Computed values

compound  space group  system  method  result  measured
Hf₃ZrS₆Se₂  Pm, No. 6  under biaxial strain of +1.5% in the (001) plane  PBE+D3(BJ)  cell length a 6.393 angstrom; lattice constant b 3.696 angstrom; c lattice constant 11.62 angstrom; crystallographic density Dx 5.911 g/cc; mean nearest-neighbour (NN) spacing 2.572 angstrom; shortest Zr nearest-neighbour distance 2.553 angstrom  -
B2 rubidium chloride  -  (110) biaxial strain, ε∥ = +1%, ε⊥ = 0  GGA-PBEsol  CBM effective mass 0.36 m_0  unstrained RbCl (Fm-3m): electron mass 1 m_e (polaron mass, low magnetic field, approximate, cyclotron resonance)